DFT results

tetragonal Co$_2$CrW in P4/mmm, No. 123, neutral C$_\text{i}$, supercell size: 32 atoms by r²SCAN -> DOS near E$_F$ (about ±0.4 eV) 0.791 states/eV per atom
cubic Hf$_3$OZr in Pm-3m, No. 221, S$_\text{O}$, 1 in every 8 substituted by GGA-PBEsol -> DOS near E$_F$ (about ±0.4 eV) 0.750 states/eV per atom
CaCuO2 in Cmcm, neutral Cu vacancy, 32-atom cell by r2SCAN+D3(BJ)-ATM -> DOS near E$_F$ (about ±0.4 eV) 0.135 states/eV per atom
Pd3NiGa4 in R3 by r²SCAN -> DOS near E$_F$ (about ±0.4 eV) 0.302 states/eV per atom